chalcopyrite cadmium germanium diphosphide, Re on the Cd site, 1 out of 10 | r²SCAN | lattice constant a: 5.710 Å | lattice constant c: 10.92 Å | mean distance from the doped site to its 4 nearest neighbours: 2.285 Å | change in volume per atom: -0.930 %
BaAuAgGe2 in I-4m2 | r²SCAN | lattice constant a: 4.628 Å | lattice constant c: 10.66 Å
Y8GeAs3Te3 in R-3m | r²SCAN | lattice constant a: 8.363 Å | lattice constant c: 20.98 Å
Zr4FeNi in I422, Co on the Fe site, 1 out of 4 | r²SCAN | lattice constant a: 6.335 Å | lattice constant c: 5.524 Å | mean distance from the doped site to its 10 nearest neighbours: 2.733 Å | change in volume per atom: -0.510 %
Pd2NiAu in R-3m | r²SCAN | lattice constant a: 2.785 Å | lattice constant c: 26.43 Å | density: 13.14 g/cm³ | mean distance to the nearest neighbour: 2.622 Å | shortest distance between two atoms: 2.567 Å
Bi2Te in P-3m1, Mn on the Bi site (site 2 of 3), 1 out of 24 | r2SCAN+D3(BJ) | lattice constant a: 4.425 Å | lattice constant c: 18.27 Å | mean distance from the doped site to its 6 nearest neighbours: 2.971 Å | change in volume per atom: -1.740 %
MgNi2As in Cmcm | r²SCAN | lattice constant a: 3.500 Å | lattice constant b: 9.585 Å | lattice constant c: 6.582 Å | density: 6.515 g/cm³ | mean distance to the nearest neighbour: 2.407 Å | shortest distance between two atoms: 2.318 Å
TaNi2Al in Fm-3m | r²SCAN | lattice constant a: 5.935 Å | density: 10.34 g/cm³ | mean distance to the nearest neighbour: 2.570 Å | shortest distance between two atoms: 2.570 Å; vs experiment: a = 5.949 Å (Cu2MnAl type)
Al2BP3, (100) film, about 7 Å thick (on the ordered crystal's own axes) | GGA-PBEsol | lattice constant a: 5.252 Å | lattice constant b: 10.94 Å | mean distance to the nearest neighbour: 2.085 Å | height between the outermost atoms: 5.830 Å
pyrite-type lithium superoxide | r²SCAN | lattice constant a: 4.779 Å | density: 2.370 g/cm³ | mean distance to the nearest neighbour: 1.579 Å
K2ScRuO6 in Fm-3m, Lu on the Sc site, 1 out of 4 | r²SCAN | lattice constant a: 7.995 Å | mean distance from the doped site to its 6 nearest neighbours: 2.142 Å | change in volume per atom: 1.615 %
Al7As3Sb4 in R3m, P on the As site (site 2 of 3), 1 out of 12 | r²SCAN | lattice constant a: 4.214 Å | lattice constant c: 72.31 Å | mean distance from the doped site to its 4 nearest neighbours: 2.467 Å | change in volume per atom: -0.367 %
Zr4PtAg in P4/mmm, Ni on the Pt site, 1 out of 4 | r²SCAN | lattice constant a: 3.312 Å | lattice constant c: 11.21 Å | mean distance from the doped site to its 8 nearest neighbours: 2.840 Å | change in volume per atom: -0.902 %
ScNi4Ga in Cmmm | r²SCAN | lattice constant a: 4.798 Å | lattice constant b: 8.173 Å | lattice constant c: 3.979 Å
ordered Cd0.5Zn0.5Se0.5Te0.5 in Pmn21, Ga on the Zn site, 1 out of 8 | r²SCAN | lattice constant a: 4.347 Å | lattice constant b: 8.762 Å | lattice constant c: 6.040 Å | mean distance from the doped site to its 4 nearest neighbours: 2.656 Å | change in volume per atom: 1.274 %
MnFe3Co3 in Fmm2 | GGA-PBEsol | lattice constant a: 2.761 Å | lattice constant b: 3.972 Å | lattice constant c: 27.68 Å | density: 8.734 g/cm³ | mean distance to the nearest neighbour: 2.410 Å | mean distance from Mn to its 8 nearest neighbours: 2.415 Å
MgYZn in P-62m | r²SCAN | lattice constant a: 7.516 Å | lattice constant c: 4.155 Å | density: 4.377 g/cm³ | mean distance to the nearest neighbour: 2.902 Å | mean distance from Mg to its 12 nearest neighbours: 3.163 Å
Ti13Nb3 in Amm2, Mo substituting for Ti (site 1 of 7), 1 in 26 | r²SCAN | lattice constant a: 6.524 Å | lattice constant b: 8.980 Å | lattice constant c: 9.443 Å | mean distance from the doped site to its 10 nearest neighbours: 2.827 Å | change in volume per atom: -0.803 %
Pt2CuS4 in P2/m | HSE | lattice constant a: 6.216 Å | lattice constant b: 6.944 Å | lattice constant c: 6.476 Å | β of the conventional cell: 115.7 °
TiMoSiC3 in P3m1 | r²SCAN | lattice constant a: 3.278 Å | lattice constant c: 15.60 Å
MnFeIrAl in R3m, Cu on the Ir site, 1 out of 8 | GGA-PBEsol (remark: doubtful) | lattice constant a: 4.106 Å | lattice constant c: 10.06 Å | mean distance from the doped site to its 8 nearest neighbours: 2.466 Å | change in volume per atom: -0.788 %
SrTeO4, (100) film, about 8 Å thick | GGA-PBEsol | lattice constant a: 5.040 Å | lattice constant b: 13.12 Å | mean distance to the nearest neighbour: 1.981 Å | height between the outermost atoms: 7.803 Å
quadruple perovskite CaMn3V4O12, Cr on the vanadium site, 1 out of 8 | r²SCAN | lattice constant a: 7.373 Å | mean distance from the doped site to its 6 nearest neighbours: 1.976 Å | change in volume per atom: -0.021 %
silver sesquioxide (Ag2O3) in Fdd2, vanadium on the Ag site, 1 out of 12 | r²SCAN | lattice constant a: 10.50 Å | lattice constant b: 12.98 Å | lattice constant c: 3.648 Å | mean distance from the doped site to its 4 nearest neighbours: 1.853 Å | change in volume per atom: -0.666 %